Simulation summary

When the exit-channel complex of the gas-phase GeH<sub>4</sub> + Al(CH<sub>3</sub>)<sub>2</sub>Cl → GeH<sub>3</sub>Cl + AlH(CH<sub>3</sub>)<sub>2</sub> ligand exchange (singlet state) is calculated with ωB97X-D3(BJ), the entropy relative to the separated reactants at 298 K and 1 bar is -133.6 J/(mol K) and the Hirshfeld charge of the first reactant fragment is 0.08 e. We ran PBEsol on r2SCAN geometries on a substitutional vanadium impurity at the Si site in titanium disilicide (TiSi<sub>2</sub>) (Cmcm) (lowest-energy inequivalent site, rich limits bounded by the elemental phases or spontaneous vacancy formation, competing compounds not considered) (remark: not checked against measurements) and found that its dissolution energy of V from bulk V (Ti-rich) is -0.16 eV and its dissolution energy of V from bulk V (Si-rich) is 0.84 eV. We ran HISS on a Ga vacancy near the interface of SiO2 on GaN(1-100) (3.4 Å into the GaN from interface 2, at a site bonded to 4 N) (remark: one site in one model; a metastable level in HSE06; the defect moves or rebonds away from this site; a broken-symmetry spin state; the same calculation in HSE06 missed its lab check) and found that its ε(+2/+1) − E<sub>VBM</sub>, GaN is 0.53 eV. We ran optB86b-vdW on r2SCAN geometries on a substitutional Ir impurity at the Mo site (Ir<sub>Mo</sub>) in dimolybdenum carbide (Mo<sub>2</sub>C) (Pbcn) (remark: not checked against measurements) and found that its Ir impurity formation energy, referenced to bulk Ir and bulk Mo is 1.22 eV. We ran optB86b-vdW on r2SCAN geometries on a substitutional Pt impurity at the N site (Pt<sub>N</sub>) in tantalum mononitride (TaN) (P-6m2) (remark: not checked against measurements) and found that its Pt impurity formation energy, referenced to bulk Pt and N<sub>2</sub> is 10.02 eV. When the W(CH<sub>3</sub>)<sub>6</sub>/O<sub>2</sub> process for W, W(CH<sub>3</sub>)<sub>6</sub>(g) + 6 O<sub>2</sub>(g) → W(s) + 6 CO<sub>2</sub>(g) + 9 H<sub>2</sub>(g) is calculated with ωB97M-V with measured sublimation enthalpies (remark: this method missed its lab check), the Δ<sub>r</sub>H(298 K) is -26.46 eV. We ran harmonic transition-state theory on rev-vdW-DF2 on the reaction CCCHCHCO* → CCHCHCC* + O* on Rh(100) (remark: this method missed its lab check on barriers) and found that its log10(k<sub>1</sub>/s⁻¹), forward step, T = 200 °C is 0.9, its log10(k<sub>1</sub>/s⁻¹), forward step, T = 300 °C is 3.1, its log10(k<sub>1</sub>/s⁻¹), forward step, T = 400 °C is 4.5 and its log10 of the backward rate constant in site⁻¹ s⁻¹ at 300 °C and unit coverages is 5.3. When MoOCl<sub>3</sub>* → MoCl<sub>3</sub>* + O* on Mo(110) precovered with 10.7 CO/nm² (slab area 1.12 × 10⁻¹⁴ cm² per cell) is calculated with harmonic transition-state theory on r2SCAN+rVV10//rev-vdW-DF2 (remark: the same calculation in rev-vdW-DF2 missed its lab check on clean surfaces' barriers; the saddle has no imaginary mode on a rigid slab; an earlier saddle may be higher; may be too fast, as any rise to the separated fragments isn't counted), the log10 γ (reaction probability per gas-phase collision with the surface, no blocking by the layer, 300 °C) is 0.0. When the band of the Si-O stretch of OH bonded to Hf and Si (mixed with the C-C stretch of CH3 bonded to C; one mode per cell) at the reacting site after the step O-H* + Hf(OiPr)4 → O-Hf(OiPr)3* + iPrOH on α-cristobalite SiO<sub>2</sub>(101) surface with 4.9 single silanol groups per nm² (computational cell 1.6 nm² in area) is calculated with DFT-PBEsol (remark: not checked against measurements; another conformer than in r2SCAN+rVV10; the product may have lower forms), the out-of-plane IR intensity per cell is 10 km/mol. When InSb (space group F-43m) doped with 9.0×10²⁰ cm⁻³ Si occupying 6.25% of the In sublattice (periodically arranged neutral impurities, cell dimensions from r2SCAN+rVV10 for the undoped crystal, no spin-orbit interaction) is calculated with HSE06 on r2SCAN geometries (remark: this method missed its lab check; the sampled k-points may miss some valleys), the increase in the optical gap ΔE<sub>g</sub>,opt (undoped host, equal electron density in jellium) is 1.192 eV, the m*<sub>opt</sub> (undoped host + jellium, same electron concentration) is 0.199 mₑ and the bare free-carrier plasmon energy of the impurity-free host with the same number of added electrons in jellium is 2.50 eV. We ran r2SCAN on HSE06 geometries on the Ti–P complex (Ti<sub>Si</sub>–P<sub>C</sub>) in 4H-silicon carbide (P6<sub>3</sub>mc) (4H polytype, charge 0, spin 1/2, on the quasi-cubic site of C and the quasi-cubic site of Si, about Cs symmetry, nucleus: Ti with 4 C at 1.97 to 2.40 Å, 1 P at 2.36 Å and 1 Si at 2.63 Å, part of the defect and with the most spin) (remark: transition-metal guests' couplings missed their lab check; not fully relaxed; the orbital term is left out, and may be large; in a test radical the isotropic part was over 25% off the all-electron value) and found that its ⁴⁷Ti anisotropic hyperfine coupling b (A∥ = a + 2b) is 9.40 MHz. When a single aluminum vacancy near the interface of fully strained Al<sub>0.5</sub>Ga<sub>0.5</sub>N on (0001)-oriented GaN (in Al<sub>0.5</sub>Ga<sub>0.5</sub>N, 1.6 Å from interface 1 (GaN (0001), Ga face, against Al<sub>0.5</sub>Ga<sub>0.5</sub>N), 4 N first neighbours) is calculated with DFT-r2SCAN (remark: one site in one model; the same calculation in HSE06 missed its lab check), the effective correlation energy U_eff at charge state -1 is 0.41 eV and the effective correlation energy U_eff at charge state -2 is 0.34 eV.